Simulation summary

Crystal & Symmetry & System & Theory & Remark & Result \\
\hline
AuSb$_{2}$F$_{12}$ & #2 & V$_{F}^{0}$ defect (site 6 of 6), 30-atom cell & LDA & doubtful: the average over energy may be far from the value at the Fermi level itself, and can even change the other way & electronic density of states near the Fermi level (within about 0.4 eV) 0.207 states/eV per atom \\
PtK$_{4}$P$_{2}$ & #166 & Pt$_{P}^{0}$ defect, 28-atom cell & HSE06 & - & electronic density of states near the Fermi level (within about 0.4 eV) 0.657 states/eV per atom \\
CoZrScGe$_{2}$ & #12 & Zr$_{i}^{0}$ defect, 30-atom cell & PBEsol & - & electronic density of states near the Fermi level (within about 0.4 eV) 0.592 states/eV per atom \\
NiCoCaSi$_{2}$ & #119 & Ni$_{Si}^{0}$ defect, 25-atom cell & r2SCAN & - & electronic density of states near the Fermi level (within about 0.4 eV) 0.617 states/eV per atom \\
CaY2HfAs4 & P2/m & Ta substituting for Hf, 1 in 4 & vdW-DF2 & - & electronic density of states near the Fermi level (within about 0.4 eV) 0.190 states/eV per atom \\
Au$_{4}$RhY$_{5}$ & #123 & - & HSE06 & - & electronic density of states near the Fermi level (within about 0.4 eV) 0.498 states/eV per atom \\
Fe$_{9}$Y$_{2}$La & #166 & V$_{Fe}^{0}$ defect (site 1 of 3), 36-atom cell & r2SCAN & - & electronic density of states near the Fermi level (within about 0.4 eV) 0.789 states/eV per atom; DOS spin polarization near E$_{F}$ -58.37 %; total spin magnetic moment of the cell 54.92 Bohr magnetons; largest local spin magnetic moment μ$_{spin}$ 2.555 Bohr magnetons \\
CdCo$_{3}$N & #221 & - & r2SCAN & - & electronic density of states near the Fermi level (within about 0.4 eV) 0.710 states/eV per atom; DOS spin polarization near E$_{F}$ -68.65 %; largest local spin magnetic moment μ$_{spin}$ 1.278 Bohr magnetons \\
AlSr$_{2}$BaO & #47 & V$_{O}^{0}$ defect, 30-atom cell & LDA & - & electronic density of states near the Fermi level (within about 0.4 eV) 0.732 states/eV per atom \\
Ca4PdAu2Ag & R-3m & neutral Pd vacancy, 32-atom cell & LDA & - & electronic density of states near the Fermi level (within about 0.4 eV) 0.587 states/eV per atom \\
L12 Ru$_{3}$Nb & - & Zr$_{Ru}$ defect, 1 in 24 & r²SCAN+rVV10 & - & electronic density of states near the Fermi level (within about 0.4 eV) 1.028 states/eV per atom \\
Al$_{3}$Zn$_{4}$CuLa$_{2}$ & #115 & V$_{Zn}^{0}$ defect (site 3 of 3), 30-atom cell & r²SCAN+SOC & - & electronic density of states near the Fermi level (within about 0.4 eV) 0.486 states/eV per atom \\
ZnLa$_{2}$Ca & #123 & - & AM05 & - & electronic density of states near the Fermi level (within about 0.4 eV) 1.252 states/eV per atom \\
Au$_{12}$Pd$_{3}$Mg & #123 & - & r²SCAN+SOC & - & electronic density of states near the Fermi level (within about 0.4 eV) 0.316 states/eV per atom \\
HfZrVTe2Se4 & P1 & - & HSE06+D3(BJ) & - & electronic density of states near the Fermi level (within about 0.4 eV) 0.264 states/eV per atom; DOS spin polarization near E$_{F}$ 35.29 %; largest local spin magnetic moment μ$_{spin}$ 1.813 Bohr magnetons \\
CuLa$_{6}$Se$_{5}$ & #12 & V$_{Se}^{0}$ defect (site 3 of 3), 36-atom cell & HSE06 & - & electronic density of states near the Fermi level (within about 0.4 eV) 0.536 states/eV per atom \\
NaCaNi4In4 & P-1 & - & AM05 & - & electronic density of states near the Fermi level (within about 0.4 eV) 0.633 states/eV per atom \\
Al$_{2}$AuPdCa$_{2}$Ge$_{2}$ & #6 & - & r2SCAN & - & electronic density of states near the Fermi level (within about 0.4 eV) 0.288 states/eV per atom \\
Co$_{4}$HfAs$_{2}$ & #136 & - & HISS & - & electronic density of states near the Fermi level (within about 0.4 eV) 0.174 states/eV per atom; DOS spin polarization near E$_{F}$ 4.83 %; largest local spin magnetic moment μ$_{spin}$ 1.769 Bohr magnetons \\
WNb$_{3}$SeTe$_{7}$ & #8 & V$_{Te}^{0}$ defect (site 3 of 7), 36-atom cell & rVV10 & - & electronic density of states near the Fermi level (within about 0.4 eV) 0.799 states/eV per atom \\
AgPd$_{12}$Mg$_{3}$ & #123 & H$_{i}^{0}$ defect, 32-atom cell & r2SCAN & - & electronic density of states near the Fermi level (within about 0.4 eV) 0.788 states/eV per atom \\
SnGaPb$_{7}$ & #149 & - & r2SCAN & - & electronic density of states near the Fermi level (within about 0.4 eV) 0.426 states/eV per atom \\
ordered HfTaS₀.₅Se₃.₅ & P3m1 & - & r2SCAN & - & electronic density of states near the Fermi level (within about 0.4 eV) 0.344 states/eV per atom \\
PdHf$_{2}$Ge$_{2}$ & #127 & In$_{Ge}$ defect, 1 in 12 & HSE06 & - & electronic density of states near the Fermi level (within about 0.4 eV) 0.306 states/eV per atom \\
ordered NiTe$_{0.5}$Se$_{1.5}$ & #12 & - & r²SCAN+D3(BJ) & - & electronic density of states near the Fermi level (within about 0.4 eV) 0.474 states/eV per atom \\
Ag2ZnF5 & Cc & In substituting for Zn, 1 in 4 & PBEsol & doubtful: the average over energy may be far from the value at the Fermi level itself, and can even change the other way & electronic density of states near the Fermi level (within about 0.4 eV) 0.469 states/eV per atom \\
ordered HfS$_{0.6}$SeTe$_{0.4}$ & #156 & Se$_{i}^{0}$ defect, 45-atom cell & rev-vdW-DF2 & - & electronic density of states near the Fermi level (within about 0.4 eV) 0.257 states/eV per atom \\
Pt$_{6}$ScMg$_{8}$ & #148 & - & optB88-vdW & - & electronic density of states near the Fermi level (within about 0.4 eV) 0.388 states/eV per atom \\
BiCoLa$_{2}$Ca & #123 & V$_{La}^{0}$ defect, 30-atom cell & PBEsol & - & electronic density of states near the Fermi level (within about 0.4 eV) 0.605 states/eV per atom \\
Hf4PtPd & P4/mmm & Ti substituting for Hf (next to 9 Hf, 1 Pd and 4 Pt), 6.25% Ti & v2-sregTM & - & electronic density of states near the Fermi level (within about 0.4 eV) 0.623 states/eV per atom \\
W2MoSiC4 & P3m1 & - & HISS+SOC & - & electronic density of states near the Fermi level (within about 0.4 eV) 0.349 states/eV per atom \\
Zn$_{2}$CuPt$_{9}$ & #123 & V$_{Pt}^{0}$ defect (site 1 of 4), 48-atom cell & HSE06 & - & electronic density of states near the Fermi level (within about 0.4 eV) 0.592 states/eV per atom \\